compound; case; method; remark; result
clean Cu(111) surface; "band of the bend of CH bonded to two C (mixed with the C-C stretch of CH bonded to two C; the highest in wavenumber of 8 such; 2 modes per cell) at the reacting site after the step aniline → NHPh* + H* (aniline dissociates at a bond to H), slab model with a cell area of 0.9 nm²"; r²SCAN+rVV10; "such values missed their lab check in r2SCAN+rVV10; the product may have lower forms"; "harmonic wave number of the lowest-energy mode in the band 1454 cm^-1; max. harmonic freq. in the band 1486 cm^-1"
amorphous Ga2O3; "O atom (bonded to 3 Ga; 3.15 Å from the defect) at an O vacancy (charge 0; the missing O was bonded to 3 Ga; nearest metals Ga at 1.7 Å, Ga at 1.9 Å, Ga at 3.1 Å, Ga at 3.2 Å and Ga at 3.7 Å)"; HSE06 on r²SCAN geometries; "such values missed their lab check; a learned potential made the glass; includes a lasting rearrangement of the glass"; ¹⁷O quadrupolar coupling constant C_Q 6.61 MHz